Calculated properties

1. orthorhombic Zn2SnGeN4 (space group No. 31): HSE electronic part of the relative permittivity (εel) 5.68, index of refraction (n) 2.38, refractive index anisotropy (Δn) 0.065, reflectance in the transparent region below the gap 0.167, optical polarizability 14.4 Å³ per formula unit
2. orthorhombic AgNi2GaF8 (space group No. 65): HSE electronic part of the relative permittivity (εel) 2.43, index of refraction (n) 1.56, refractive index anisotropy (Δn) 0.043, reflectance in the transparent region below the gap 0.048, optical polarizability 11.3 Å³ per formula unit
3. rhombohedral CaHf(SO4)3 (space group No. 161): HSE electronic part of the relative permittivity (εel) 2.34, index of refraction (n) 1.53, refractive index anisotropy (Δn) 0.004, reflectance in the transparent region below the gap 0.044, optical polarizability 20.0 Å³ per formula unit
4. orthorhombic Sr2CaF6 (space group No. 71): HSE electronic part of the relative permittivity (εel) 2.11, index of refraction (n) 1.45, refractive index anisotropy (Δn) 0.001, reflectance in the transparent region below the gap 0.034, optical polarizability 8.84 Å³ per formula unit
5. orthorhombic BaErCuSe3 (space group No. 63): r²SCAN and r²SCAN+rVV10 electronic part of the relative permittivity (εel) 6.79, ionic permittivity 7.54, index of refraction (n) 2.61, refractive index anisotropy (Δn) 0.159, reflectance in the transparent region below the gap 0.198, optical polarizability 23.6 Å³ per formula unit
6. SrVMoO6 (space group P1): HSE electronic part of the relative permittivity (εel) 4.14, index of refraction (n) 2.03, refractive index anisotropy (Δn) 0.419, reflectance in the transparent region below the gap 0.116, optical polarizability 14.9 Å³ per formula unit
7. rhombohedral NiMnF6 (space group No. 148): HSE electronic part of the relative permittivity (εel) 2.92, index of refraction (n) 1.71, refractive index anisotropy (Δn) 0.033, reflectance in the transparent region below the gap 0.069, optical polarizability 8.55 Å³ per formula unit
8. tetragonal BiCu2InSe4 (space group No. 121): r²SCAN and r²SCAN+rVV10 electronic part of the relative permittivity (εel) 10.6, ionic permittivity 4.88, index of refraction (n) 3.25, refractive index anisotropy (Δn) 0.054, reflectance in the transparent region below the gap 0.281, optical polarizability 37.5 Å³ per formula unit